{"formula": "non-crystalline SiO2 carrying 4.1 OH per nm² of surface", "case": "C atom (in C3H6O; bonded to O and 2 C, and to O of the surface) of reacted acetone (inserted into a surface Si-O bond), adsorbed at a surface density of 0.69 × 10¹⁴ per cm²", "xc": "PBEsol ΔSCF on r2SCAN+rVV10 geometries", "remark": "not checked against measurements; one small patch, and a learned potential made the glass; the surface is metastable, as it has a lower form; other products may be lower", "core-level C 1s binding-energy shift (relative to C bonded to O and 2 C in gaseous acetone) [eV]": 0.61}